Simulation summary

When neutral C_i in Pd3NiSb8 (space group R-3, No. 148) (vs. pure elements, 24 atoms/cell) is calculated with DFT-HSE06 (remark: doubtful: it includes the strain energy of another functional's geometry), the ΔEf is 3.8 eV.
We ran MACE-MPA-0 (machine-learned potential) on a neutral Al-on-Hf antisite in Hf2CoAl3 (space group P63/mmc) (36-atom cell, from the pure elements) and found that its ΔEf is 0.8 eV.
We ran PET-OMat-S (machine-learned potential) on a neutral As vacancy (next to 2 Al, 1 Ga and 1 In) in InGa2AlAs4 (space group Pm) (32-atom cell, from the pure elements) and found that its ΔEf is 2.6 eV.
We ran DFT-r2SCAN on neutral Ca_i in CaZn (space group Cmcm, No. 63) (supercell size: 24 atoms, chemical potential limit: Ca-rich) and found that its ΔEf is 1.8 eV.
When neutral Cu_i in Cs2CaCd2S4 (space group C2/m, No. 12) (vs. pure elements, 36 atoms/cell) is calculated with DFT-HSE06 (remark: doubtful: it includes the strain energy of another functional's geometry), the ΔEf is 2.2 eV.
When neutral Sb_Ni (site 2 of 3) in Ca2Ni4InSb3 (space group P-4m2, No. 115) (vs. pure elements, 30 atoms/cell) is calculated with r2SCAN+rVV10, the ΔEf is 1.9 eV.
When neutral Cl_i in MgMnBi2S4Cl2 (space group C2/m, No. 12) (vs. pure elements, 30 atoms/cell) is calculated with DFT-r2SCAN (remark: not the ground state), the ΔEf is 1.1 eV.
When neutral V_C (next to 3 Mo and 1 Si) in MoSi2C3 (space group P63mc, No. 186) (vs. pure elements, 48 atoms/cell) is calculated with PET-MAD-S 1.6 (machine-learned potential), the ΔEf is 0.7 eV.